beta-silicon nitride [P63/m], Hf_Si-C_Si complex, charge 0, atom: C with 3 N at 1.35 to 1.40 Å, part of the defect
functional: HSE06 ΔSCF on r2SCAN geometries
remark: such values missed their lab check
C 1s BE shift referenced to the carbon-on-silicon defect with charge 0: -0.33 eV

4H-silicon carbide [P63mc], Sc_Si-As_Si complex, 4H polytype, charge 0, on the Si site with 4 C at 1.89 to 1.90 Å and the Si site with 4 C at 1.88 to 1.89 Å, atom: C with 2 Si at 1.85 Å, 1 As at 1.88 Å and 1 Sc at 2.17 Å, 1.9 Å from the defect
functional: r2SCAN ΔSCF
remark: such values missed their lab check
C 1s XPS chemical shift vs. the equivalent site in the defect-free crystal: -0.16 eV
C 1s core-level binding energy shift relative to the average over C sites in the perfect crystal: -0.13 eV
initial-state component of the carbon 1s XPS chemical shift, referenced to the same crystallographic site in the defect-free host: -0.01 eV
final-state term of the C 1s CLS (referenced to the equivalent site in the defect-free bulk): -0.15 eV

bare Cu(100), C atom (in C6H5CoO; bonded to H, 2 C and Co; one of 5 alike) of the adsorbed product of the step CoCp(CO)2 → Co(C5H5)(CO)* + CO*, coverage 0.99 per nm²
functional: RPBE ΔSCF on r2SCAN+rVV10 geometries
remark: not checked against measurements; the product may have lower forms
core-level C 1s binding-energy shift (relative to C bonded to H, 2 C and Co in gaseous CoCp(CO)2, after adding the adsorbate-free surface's work function): -1.79 eV

hydroxylated bixbyite In2O3(111), with 3.4 bridging OH per nm², C atom (in C2H3O2; bonded to 3 H and C) of reacted acetic acid (split into C2H3O2 (on In) and H (on O)), coverage 0.56 per nm²
functional: HSE06 ΔSCF on r2SCAN+rVV10 geometries
remark: not checked against measurements; other products may be lower
C 1s binding energy shift relative to C bonded to 3 H and C in gas-phase AcOH: -1.56 eV

hydroxylated β-Ga2O3(010) surface with 5.8 terminal and 5.8 bridging OH groups per nm², C atom (in C8H24N4Ta; bonded to 3 H and N; one of 8 alike) of the adsorbed product of the step O-H* + Ta(NMe2)5 → O-Ta(NMe2)4* + HNMe2, coverage 0.73 per nm²
functional: HSE06 ΔSCF on r2SCAN+rVV10 geometries
remark: not checked against measurements; the product may have lower forms
core-level C 1s binding-energy shift relative to C bonded to 3 H and N in gaseous Ta(NMe2)5: -0.46 eV

Si0.5Ge0.5(100)-(2×1):H with one H per dimer atom, C atom (in C4H10AlO; bonded to H, O and 2 C) of the adsorbed product of the step Si-H* + AlMe2(OiPr) → Si-AlMe(OiPr)* + CH4, coverage 0.82 per nm²
functional: HSE06 ΔSCF on r2SCAN+rVV10 geometries
remark: not checked against measurements; one random arrangement of the alloy; the product may have lower forms
C 1s XPS chemical shift vs. C bonded to H, O and 2 C in gaseous dimethylaluminium isopropoxide: -1.06 eV

bare W(110) surface, C atom (bonded to 3 H and C; one of 2 alike) of intact adsorbed SiMe3(NEt2), coverage 0.88 per nm²
functional: r2SCAN ΔSCF on r2SCAN+rVV10 geometries
remark: not checked against measurements; the hole is probably overscreened in this small cell; a charge-transfer final state, so the main line may lie higher
core-level C 1s binding-energy shift (relative to C bonded to 3 H and C in gaseous SiMe3(NEt2), after adding the adsorbate-free surface's work function): 0.17 eV
final-state (screening) part of the C 1s shift (relative to C bonded to 3 H and C in gaseous SiMe3(NEt2), after adding the adsorbate-free surface's work function): -1.79 eV

bare Pt(111) surface, C atom (in C6H18N3Ti; bonded to 3 H and N; one of 6 alike) of the adsorbed product of the step Ti(NMe2)4 → Ti(NMe2)3* + NMe2*, coverage 0.94 per nm²
functional: PBEsol ΔSCF on r2SCAN+rVV10 geometries
remark: not checked against measurements; the program warned about the relaxation's electronic state; the product may have lower forms
core-level C 1s binding-energy shift (relative to C bonded to 3 H and N in gaseous Ti(NMe2)4, a mean over 8 such atoms, after adding the adsorbate-free surface's work function): 0.19 eV

SiO2/4H-SiC(1-100) interface, C atom (bonded to 4 Si at 1.89 to 1.99 Å; 3.0 Å from the defect's centre; 1.9 Å into the 4H-SiC from the interface) at a C vacancy (charge 0; 3.7 Å into the 4H-SiC from the interface) in a stack
functional: HSE06 ΔSCF
remark: atoms' shifts narrowly missed their lab check; one small model of the interface
XPS binding-energy shift of C 1s from the same atom's defect-free value: 0.21 eV

clean GaN(10-10) surface, C atom (bonded to 3 H and In; C-In 2.24 Å; one of 2 alike) of intact adsorbed InMe3, coverage 1.01 per nm²
functional: HSE06 ΔSCF on r2SCAN+rVV10 geometries
remark: not checked against measurements; at best metastable, as a reacted form is lower
C 1s XPS chemical shift vs. gas-phase In(CH3)3 (C bonded to 3 H and In): -1.21 eV

amorphous Ta2O5 surface with OH at an areal density of 4.7 nm⁻², C atom (in C3H8AlO2; bonded to 3 H and C; one of 2 alike) of the adsorbed product of the step O-AlMe(OiPr)* + H2O → O-Al(OH)(OiPr)* + CH4 (earlier: AlMe2(OiPr) monomer binds at O-H and loses Me as CH4), coverage 0.79 per nm²
functional: PBEsol ΔSCF on r2SCAN+rVV10 geometries
remark: not checked against measurements; one small patch, and a learned potential made the glass; the surface is metastable, as it has a lower form; the product may have lower forms
shift in carbon 1s binding energy from that of carbon bonded to 3 H and one C in gaseous dimethylaluminium isopropoxide: -1.14 eV

silanol-terminated SiO2 (α-cristobalite, (101) face) with 4.9 single ≡Si–OH sites per nm², C atom (bonded to 3 H and C; one of 6 alike) of intact adsorbed Al(iPr)3, coverage 0.61 per nm²
functional: r2SCAN ΔSCF on r2SCAN+rVV10 geometries
remark: not checked against measurements
core-level C 1s binding-energy shift (relative to C bonded to 3 H and C in gaseous Al(iPr)3, a mean over 6 such atoms): -1.05 eV
initial-state part of the C 1s shift (relative to C bonded to 3 H and C in gaseous Al(iPr)3, a mean over 6 such atoms): -0.30 eV
final-state (screening) part of the C 1s shift (relative to C bonded to 3 H and C in gaseous Al(iPr)3, a mean over 6 such atoms): -0.75 eV

TiN(111) with a full NH adlayer extending the nitrogen sublattice, C atom (in C4H12NSi; bonded to 3 H and C; one of 2 alike) of the adsorbed product of the step N-H* + SiH2(NEt2)2 → N-SiH2(NEt2)* + HNEt2, coverage 1.08 per nm²
functional: r2SCAN ΔSCF on r2SCAN+rVV10 geometries
remark: not checked against measurements; an idealized termination; the product may have lower forms; the hole is probably overscreened in this small cell; a charge-transfer final state, so the main line may lie higher
core-level C 1s binding-energy shift (relative to C bonded to 3 H and C in gaseous SiH2(NEt2)2, after adding the adsorbate-free surface's work function): -1.33 eV
final-state (screening) part of the C 1s shift (relative to C bonded to 3 H and C in gaseous SiH2(NEt2)2, after adding the adsorbate-free surface's work function): -1.03 eV

pristine (-111) facet of m-ZrO2, C atom (bonded to H, 2 C and Mg; one of 3 alike) of intact adsorbed MgCp2, coverage 0.75 per nm²
functional: HSE06 ΔSCF on r2SCAN+rVV10 geometries
remark: not checked against measurements; partly dissociated, with a bond stretched by over 18%
ΔEB(C 1s) relative to C bound to H, 2 C and Mg in the free Mg(C5H5)2 molecule: -0.80 eV

hydroxyl-terminated MgO(111) with 13.1 bridging OH groups per square nanometer, C atom (bonded to 3 H and In; one of 3 alike) of intact adsorbed InMe3, coverage 1.09 per nm²
functional: r2SCAN ΔSCF on r2SCAN+rVV10 geometries
remark: not checked against measurements
C 1s XPS chemical shift vs. gas-phase In(CH3)3 (C bonded to 3 H and In): -2.45 eV
initial-state part of the C 1s shift relative to C bonded to 3 H and In in gaseous InMe3: -1.60 eV
ΔBE_FS(C 1s) vs. C bonded to 3 H and In in gas-phase In(CH3)3: -0.85 eV

hydrogen-passivated Si(100)-2×1 surface with a single H on every dimer atom, C atom (in C11H21O2; bonded to 3 H and C; one of 6 alike) of reacted 2,2,6,6-tetramethyl-3,5-heptanedione (enol) (turned into C11H21O2 (with H from the slab, on Si)), coverage 0.42 per nm²
functional: HSE06 ΔSCF on r2SCAN+rVV10 geometries
remark: not checked against measurements; other products may be lower
core-level C 1s binding-energy shift (relative to C bonded to 3 H and C in gaseous Hthd, a mean over 6 such atoms): -0.98 eV